wurtzite ZnS by r2SCAN + spin-orbit coupling => valence-band ΔSO 0.055 eV, SOC-induced valence-band spin splitting 0.00 meV, spin-orbit-induced spin splitting in the conduction band 0.00 meV
Y2S3 (C2/m) by r2SCAN + spin-orbit coupling => valence-band ΔSO 0.11 eV, SOC-induced valence-band spin splitting 0.00 meV, k-linear spin-splitting coefficient of the valence band 0.00 eV Å, spin-orbit-induced spin splitting in the conduction band 0.00 meV, spin-splitting parameter α of the conduction band 0.00 eV Å
Th3P2N2 (R-3m, rhombohedral) by r2SCAN + spin-orbit coupling => valence-band ΔSO 0.14 eV, SOC-induced valence-band spin splitting 0.00 meV, k-linear spin-splitting coefficient of the valence band 0.00 eV Å, spin-orbit-induced spin splitting in the conduction band 0.00 meV, spin-splitting parameter α of the conduction band 0.00 eV Å
CoHf6Cl15 (Im-3m, cubic) by r2SCAN + spin-orbit coupling => valence-band ΔSO 0.16 eV, SOC-induced valence-band spin splitting 0.00 meV, k-linear spin-splitting coefficient of the valence band 0.00 eV Å, CB split-off energy 0.022 eV, spin-orbit-induced spin splitting in the conduction band 0.00 meV
MgZn2Se3 (Cc) by r2SCAN + spin-orbit coupling => valence-band ΔSO 0.37 eV, SOC-induced valence-band spin splitting 0.00 meV, spin-orbit-induced spin splitting in the conduction band 0.00 meV
Ca6Pb2NH (Fm-3m, cubic) by r2SCAN + spin-orbit coupling => valence-band ΔSO 1.01 eV, SOC-induced valence-band spin splitting 0.00 meV, k-linear spin-splitting coefficient of the valence band 0.00 eV Å, spin-orbit-induced spin splitting in the conduction band 0.00 meV, spin-splitting parameter α of the conduction band 0.00 eV Å
Sr2InVO6 (Fm-3m) by r2SCAN + spin-orbit coupling => valence-band ΔSO 0.018 eV, SOC-induced valence-band spin splitting 0.00 meV, k-linear spin-splitting coefficient of the valence band 0.00 eV Å, spin-orbit-induced spin splitting in the conduction band 0.00 meV, spin-splitting parameter α of the conduction band 0.00 eV Å
NaBaRhH6 (F-43m, cubic) by r2SCAN + spin-orbit coupling => valence-band ΔSO 0.20 eV, SOC-induced valence-band spin splitting 170 meV, spin-orbit-induced spin splitting in the conduction band 0.00 meV
Cd3BeTe4 (P-43m, cubic) by r2SCAN + spin-orbit coupling => valence-band ΔSO 0.83 eV, SOC-induced valence-band spin splitting 0.00 meV, spin-orbit-induced spin splitting in the conduction band 0.00 meV
KCaCoH6 (F-43m) by r2SCAN + spin-orbit coupling => valence-band ΔSO 0.10 eV, SOC-induced valence-band spin splitting 22 meV, spin-orbit-induced spin splitting in the conduction band 0.00 meV
cubic LaAlO3 (Pm-3m, cubic) by r2SCAN + spin-orbit coupling => valence-band ΔSO 0.019 eV, SOC-induced valence-band spin splitting 0.00 meV, k-linear spin-splitting coefficient of the valence band 0.00 eV Å, spin-orbit-induced spin splitting in the conduction band 0.00 meV, spin-splitting parameter α of the conduction band 0.00 eV Å
ordered Sr0.25Ca0.75Te (Cmmm, orthorhombic) by r2SCAN + spin-orbit coupling => valence-band ΔSO 0.87 eV, SOC-induced valence-band spin splitting 0.00 meV, k-linear spin-splitting coefficient of the valence band 0.00 eV Å, spin-orbit-induced spin splitting in the conduction band 0.00 meV, spin-splitting parameter α of the conduction band 0.00 eV Å
CuCo4InSe8 (F-43m, cubic) by r2SCAN + spin-orbit coupling => valence-band ΔSO 0.38 eV, SOC-induced valence-band spin splitting 0.00 meV, spin-orbit-induced spin splitting in the conduction band 0.00 meV
ordered LiBaAs0.5P0.5 (P-6m2, hexagonal) by r2SCAN + spin-orbit coupling => valence-band ΔSO 0.19 eV, SOC-induced valence-band spin splitting 0.00 meV, spin-orbit-induced spin splitting in the conduction band 0.00 meV
Na4Y3ScS8 (R-3m, rhombohedral) by r2SCAN + spin-orbit coupling => valence-band ΔSO 0.10 eV, SOC-induced valence-band spin splitting 0.00 meV, k-linear spin-splitting coefficient of the valence band 0.00 eV Å, spin-orbit-induced spin splitting in the conduction band 0.00 meV, spin-splitting parameter α of the conduction band 0.00 eV Å
BaSr5Te6 (C2/m, monoclinic) by r2SCAN + spin-orbit coupling => valence-band ΔSO 0.84 eV, SOC-induced valence-band spin splitting 0.00 meV, k-linear spin-splitting coefficient of the valence band 0.00 eV Å, spin-orbit-induced spin splitting in the conduction band 0.00 meV, spin-splitting parameter α of the conduction band 0.00 eV Å
wurtzite ZnTe (P63mc) by r2SCAN + spin-orbit coupling => valence-band ΔSO 0.87 eV, SOC-induced valence-band spin splitting 0.00 meV, spin-orbit-induced spin splitting in the conduction band 0.00 meV, spin-splitting parameter α of the conduction band 0.08 eV Å
K2LaReO6 (Fm-3m, cubic) by r2SCAN + spin-orbit coupling => valence-band ΔSO 0.018 eV, SOC-induced valence-band spin splitting 0.00 meV, k-linear spin-splitting coefficient of the valence band 0.00 eV Å, spin-orbit-induced spin splitting in the conduction band 0.00 meV, spin-splitting parameter α of the conduction band 0.00 eV Å
cubic antiperovskite Sr3PN by r2SCAN + spin-orbit coupling => valence-band ΔSO 0.008 eV, SOC-induced valence-band spin splitting 0.00 meV, k-linear spin-splitting coefficient of the valence band 0.00 eV Å, spin-orbit-induced spin splitting in the conduction band 0.00 meV, spin-splitting parameter α of the conduction band 0.00 eV Å
AgHg2AlTe4 (I-42m) by r2SCAN + spin-orbit coupling => valence-band ΔSO 0.70 eV, SOC-induced valence-band spin splitting 5 meV, k-linear spin-splitting coefficient of the valence band 0.19 eV Å, spin-orbit-induced spin splitting in the conduction band 0.00 meV, spin-splitting parameter α of the conduction band 0.17 eV Å
LaNiBi (F-43m, cubic) by r2SCAN + spin-orbit coupling => valence-band ΔSO 0.46 eV, SOC-induced valence-band spin splitting 0.00 meV, spin-orbit-induced spin splitting in the conduction band 34 meV
SnSe2 (I-42d, tetragonal) by r2SCAN + spin-orbit coupling => valence-band ΔSO 0.34 eV, SOC-induced valence-band spin splitting 12 meV, k-linear spin-splitting coefficient of the valence band 0.26 eV Å, spin-orbit-induced spin splitting in the conduction band 0.00 meV, spin-splitting parameter α of the conduction band 0.09 eV Å
MgHfN2 (I41/amd) by r2SCAN + spin-orbit coupling => valence-band ΔSO 0.16 eV, SOC-induced valence-band spin splitting 0.00 meV, k-linear spin-splitting coefficient of the valence band 0.00 eV Å, spin-orbit-induced spin splitting in the conduction band 0.00 meV, spin-splitting parameter α of the conduction band 0.00 eV Å
HgInSI (P3m1, trigonal) by r2SCAN + spin-orbit coupling => valence-band ΔSO 0.90 eV, SOC-induced valence-band spin splitting 0.00 meV, spin-orbit-induced spin splitting in the conduction band 8 meV, spin-splitting parameter α of the conduction band 0.37 eV Å
KSc5S8 (C2/m, monoclinic) by r2SCAN + spin-orbit coupling => valence-band ΔSO 0.087 eV, SOC-induced valence-band spin splitting 0.00 meV, k-linear spin-splitting coefficient of the valence band 0.00 eV Å, spin-orbit-induced spin splitting in the conduction band 0.00 meV, spin-splitting parameter α of the conduction band 0.00 eV Å
LiTlS2 (I-42d, tetragonal) by r2SCAN + spin-orbit coupling => valence-band ΔSO 0.064 eV, SOC-induced valence-band spin splitting 0.00 meV, spin-orbit-induced spin splitting in the conduction band 0.00 meV
NaBaTiNbO6 (F-43m, cubic) by r2SCAN + spin-orbit coupling => valence-band ΔSO 0.017 eV, SOC-induced valence-band spin splitting 0.00 meV, CB split-off energy 0.068 eV, spin-orbit-induced spin splitting in the conduction band 0.00 meV
LaBr2F (R3m) by r2SCAN + spin-orbit coupling => valence-band ΔSO 0.55 eV, SOC-induced valence-band spin splitting 0.00 meV, spin-orbit-induced spin splitting in the conduction band 92 meV
cubic RbMgF3 by r2SCAN + spin-orbit coupling => valence-band ΔSO 0.032 eV, SOC-induced valence-band spin splitting 0.00 meV, k-linear spin-splitting coefficient of the valence band 0.00 eV Å, spin-orbit-induced spin splitting in the conduction band 0.00 meV, spin-splitting parameter α of the conduction band 0.00 eV Å
BaLaAuSe3 (Cmcm, orthorhombic) by r2SCAN + spin-orbit coupling => valence-band ΔSO 0.16 eV, SOC-induced valence-band spin splitting 0.00 meV, k-linear spin-splitting coefficient of the valence band 0.00 eV Å, spin-orbit-induced spin splitting in the conduction band 0.00 meV, spin-splitting parameter α of the conduction band 0.00 eV Å
Rb2KSbSe4 (I-42m, tetragonal) by r2SCAN + spin-orbit coupling => valence-band ΔSO 0.20 eV, SOC-induced valence-band spin splitting 0.00 meV, k-linear spin-splitting coefficient of the valence band 0.07 eV Å, spin-orbit-induced spin splitting in the conduction band 0.00 meV
Li8HfO6 (R-3) by r2SCAN + spin-orbit coupling => valence-band ΔSO 0.066 eV, SOC-induced valence-band spin splitting 0.00 meV, k-linear spin-splitting coefficient of the valence band 0.00 eV Å, spin-orbit-induced spin splitting in the conduction band 0.00 meV, spin-splitting parameter α of the conduction band 0.00 eV Å